Computed values

Formula & Case & Theory & Remark & Result \\
\hline
amorphous Si$_3$N$_4$ with 4.3 NH$_2$ and 4.3 NH per 100 Å² of surface & reaction [C5HF6O2]* + HfCp(NMe2)3 → NMe2* + [C5HF6O2]Hf(C5H5)(NMe2)2 (HfCp(NMe2)3 = (cyclopentadienyl)tris(dimethylamido)hafnium) at a full inhibitor layer of hexafluoroacetylacetone (enol) (bound by Hhfac + NH2* → C5HO2F6* + NH3; 1.7 per nm²), 1.16 nm² cell & optB88-vdW//r2SCAN+rVV10 & not checked against measurements; its edge-sharing tetrahedra may be unusually reactive; one patch of a glass that a learned potential made; the slab has a lower form & final-state energy with products adsorbed, relative to reactants at infinite separation -1.05 eV; net reaction energy with reactants and products at infinite separation -0.58 eV \\
clean, unfunctionalized surface of amorphous Al$_2$O$_3$ & reaction O-[C4H12NSi]* + HfCl4 → O-HfCl3* + [C4H12NSi]Cl* at a full inhibitor layer of (dimethylamino)trimethylsilane (bound by SiMe3(NMe2) → SiC4H12N* + CH3*; 0.9 per nm²), 1.11 nm² cell & r2SCAN+rVV10 & not checked against measurements; one patch of a glass that a learned potential made & final-state energy with products adsorbed, relative to reactants at infinite separation -1.31 eV \\
bond scission of adsorbed SiBr$_3$N(CH$_3$)$_2$ that gives N(CH$_3$)$_2$* and SiBr$_3$* on Si-terminated C54-type TiSi$_2$(111) & - & optB88-vdW//rev-vdW-DF2 & not checked against measurements & ΔE of reaction with adsorbates at infinite separation -0.60 eV \\
OOH* dissociation to O$_2$* + H* at the (110) surface of tungsten & - & optB88-vdW//rev-vdW-DF2 & not checked against measurements & ΔE of reaction with adsorbates at infinite separation 0.25 eV \\
clean TiN(100) & reaction EtOH → OEt* + H* (by O-H scission, with the H going to the surface's N; EtOH = ethanol), 1.16 nm² cell & optB88-vdW//r2SCAN+rVV10 & not checked against measurements & final-state energy with products adsorbed, relative to reactants at infinite separation -0.77 eV \\
the reaction AlHI2* → AlI2* + H* on Al-terminated γ-TiAl(110) & - & optB88-vdW//rev-vdW-DF2 & this method puts whole depositions too far uphill & ΔE of reaction with adsorbates at infinite separation -0.43 eV \\
(CH$_3$)$_3$CNH* dissociation to (CH$_3$)$_3$CN* + H* at the (321) surface of molybdenum & - & optB88-vdW//rev-vdW-DF2 & not checked against measurements & ΔE of reaction with adsorbates at infinite separation -0.55 eV \\
a-SiO$_2$ with a surface OH coverage of 4.1 per nm² & reaction O-H* + MoCl5 → O-MoCl4* + HCl at a full inhibitor layer of methanesulfonic acid (bound by MeSO3H + OH* → CH3SO3* + H2O; 3.4 per nm²), less one molecule per cell,, 1.45 nm² cell & optB88-vdW//r2SCAN+rVV10 & not checked against measurements; one patch of a glass that a learned potential made; the separated products may be too high; the slab has a lower form & net reaction energy with reactants and products at infinite separation 0.17 eV \\
surface reaction BF(ads) → B(ads) + F(ads) on Rh(211) & - & rev-vdW-DF2 & not checked against measurements & ΔE of reaction with adsorbates at infinite separation 0.82 eV \\
Cu(111) (clean surface) & reaction Hf(NMe2)4 → C8H23HfN4* + H* (by C-H scission; Hf(NMe2)4 = tetrakis(dimethylamido)hafnium) at a full inhibitor layer of benzenethiol (bound by PhSH → C6H5S* + ½ H2; 5.4 per nm²), less one molecule per cell,, 1.48 nm² cell & optB88-vdW//r2SCAN+rVV10 & not checked against measurements; a product has no bond to the surface, and might desorb; a surface atom is drawn up, over an unknown barrier; the inhibitors move aside, over an unknown barrier & final-state energy with products adsorbed, relative to reactants at infinite separation 1.41 eV \\
reaction Rh(CH$_3$NC(CH$_3$)NCH$_2$)* → Rh* + CH$_3$NC(CH$_3$)NCH$_2$* on Al/Rh-terminated RhAl(110) & - & r2SCAN+rVV10//rev-vdW-DF2 & this method puts whole depositions too far uphill & ΔE of reaction with adsorbates at infinite separation 0.04 eV \\
the reaction CH3C(C)C(CH)CH3* + O* → CH3C(C)C(C)CH3* + OH* on Ru(10-11) & - & optB88-vdW//rev-vdW-DF2 & not checked against measurements & ΔE of reaction with adsorbates at infinite separation 0.09 eV \\
elementary step HI(ads) → H(ads) + I(ads) on the Si-terminated (011) surface of MnP-type RhSi (axes b < a < c) & - & RPBE//rev-vdW-DF2 & not checked against measurements & ΔE of reaction with adsorbates at infinite separation -1.17 eV \\
CHCHCHCHCCHC* dissociation to CCHCHCHCCHC* + H* at the (111) surface of iridium & - & RPBE//rev-vdW-DF2 & not checked against measurements & ΔE of reaction with adsorbates at infinite separation -0.10 eV \\
SiH$_2$F* → SiH$_2$* + F* on the Si-terminated tetragonal WSi$_2$(112) surface & - & RPBE//rev-vdW-DF2 & not checked against measurements & ΔE of reaction with adsorbates at infinite separation -0.36 eV \\
CH$_3$CH$_2$CH$_2$CH* → CH$_3$CH$_2$CH$_2$C* + H* on Al/Ir-terminated IrAl(110) & - & r2SCAN+rVV10//rev-vdW-DF2 & not checked against measurements & ΔE of reaction with adsorbates at infinite separation -0.57 eV \\
step in which adsorbed Al(C2H5)3Cl and adsorbed RuCl3 react to give adsorbed Al(C2H5)2Cl and adsorbed Ru(C2H5)Cl3 on Al-terminated RuAl(100) & - & r2SCAN+rVV10//rev-vdW-DF2 & this method puts whole depositions too far uphill; a pose with a barely broken bond is lower; a bond is so stretched that an adsorbate may be little more than its pieces & ΔE of reaction with adsorbates at infinite separation -1.36 eV \\
Pt(111) (clean surface) & reaction Hf(MeCp)2Me2 → C14H19Hf* + H* (by C-H scission; Hf(MeCp)2Me2 = dimethylbis(methylcyclopentadienyl)hafnium), 1.07 nm² cell & rev-vdW-DF2//r2SCAN+rVV10 & not checked against measurements; its electronic state is in doubt & final-state energy with products adsorbed, relative to reactants at infinite separation -2.01 eV \\
reaction of surface-bound MoO(NH$_2$)Cl with one hydrogen adatom that leaves MoO(NH$_2$) and HCl adsorbed on the Mo/N-terminated (001) face of beta-phase Mo$_2$N & - & RPBE//rev-vdW-DF2 & this method puts whole depositions too far uphill & ΔE of reaction with adsorbates at infinite separation 1.60 eV \\
decomposition of surface-bound SiI$_2$OH to surface-bound SiI$_2$ and OH on silicon-terminated Mo$_3$Si(110) & - & optB88-vdW//rev-vdW-DF2 & not checked against measurements & ΔE of reaction with adsorbates at infinite separation 0.42 eV \\
the reaction MoOBr3* → MoBr3* + O* on Mo/Si-terminated tetragonal MoSi2(110) & - & rev-vdW-DF2 & this method puts whole depositions too far uphill & ΔE of reaction with adsorbates at infinite separation 0.36 eV \\
clean (-111)-oriented slab of monoclinic HfO$_2$ & etch step *HfCl + HCl(g) → *HfCl-Cl + H (on 1 O) (HCl splitting its H-Cl bond; once the site has reacted with 1 HCl), 1.31 nm² cell & ωB97M-V//r2SCAN+rVV10 & not checked against measurements; other bonds change too; the product isn't quite the equation's & ΔE$_{rxn}$ (separated reactants → product) -1.10 eV \\
the reaction CHNH* → CH* + NH* on N-terminated ε-TaN(10-11) & - & rev-vdW-DF2 & not checked against measurements & ΔE of reaction with adsorbates at infinite separation -0.80 eV \\
the reaction AlH(CH3)2Br* + ScBr2* → AlH(CH3)Br* + Sc(CH3)Br2* on Al/Sc-terminated Al3Sc(111) & - & rev-vdW-DF2 & this method puts whole depositions too far uphill & ΔE of reaction with adsorbates at infinite separation -0.14 eV \\
the reaction SiH3SiH* → SiH3* + SiH* on Si-terminated TiSi(210) (axes b < c < a) & - & rev-vdW-DF2 & not checked against measurements & ΔE of reaction with adsorbates at infinite separation 0.14 eV \\
surface reaction CH$_3$NC(CH$_3$)NCH$_2$* → CH$_2$NC(CH$_3$)NCH$_2$* + H* on the Ni-terminated δ-Ni$_2$Si(100) surface (axes b < a < c) & - & rev-vdW-DF2 & not checked against measurements & ΔE of reaction with adsorbates at infinite separation 0.59 eV \\
a-GeO$_2$ & reaction Ge-O + H2 → Ge-H + H-O of one molecule with one Ge-O bond, at one 1.75 Å bond picked as typical, with the attacked Ge bonded to 4 O, and the leaving O to 2 Ge at an angle of 132° to the bond & r2SCAN on r2SCAN+rVV10 geometries & the same calculation in r2SCAN+rVV10 missed its lab check on reaction energies; a learned potential made the glass; reducing the cations instead may be far more favourable & reaction energy ΔE referenced to the isolated molecule and the bare glass, negative if favorable 0.51 eV \\
Ge(100)-(2×1), with one H on each dimer atom & reaction Ge-H* + SnCl4 → Ge-SnCl3* + HCl, 1.28 nm² cell & optB88-vdW//r2SCAN+rVV10 & not checked against measurements & net reaction energy with reactants and products at infinite separation -0.74 eV \\
elementary step C$_2$H$_4$_ad → 2 CH$_2$_ad on Si-terminated TaSi$_2$(10-12) & - & rev-vdW-DF2 & not checked against measurements; the surface itself rearranges & ΔE of reaction with adsorbates at infinite separation -0.24 eV \\
hydrogenated amorphous silicon carbide (SiC:H) with 42% H (modelled as Si40C44H60) & reaction Si-CH3 + H2O → Si-OH + CH4 of one molecule with one Si-CH3 bond, at one 1.89 Å bond picked as typical, with the attacked Si bonded to 4 C, and the leaving C to 3 H and 1 Si at angles of 104°, 109° and 122° to the bond & r2SCAN+rVV10 & this method missed its lab check on reaction energies; the glass is a bond-switching model & reaction energy E$_{rxn}$ (w.r.t. the isolated molecule and bare glass, by-product outgassed, negative if downhill) -1.32 eV \\
SiH$_3$OC(CH$_3$)(CHC(CH$_3$)(O))* → acac* + SiH$_3$* on Co/Si-terminated CoSi$_2$(110) & acac: acetylacetonate & r2SCAN+rVV10//rev-vdW-DF2 & not checked against measurements; a lower, chelated state may have been missed & ΔE of reaction with adsorbates at infinite separation -1.04 eV \\
reaction acac* → CH3CCHC(CH3)O* + O* on Al-terminated θ-CuAl2(001) & acac: acetylacetonate & r2SCAN+rVV10//rev-vdW-DF2 & not checked against measurements; the surface itself rearranges & ΔE of reaction with adsorbates at infinite separation -1.34 eV \\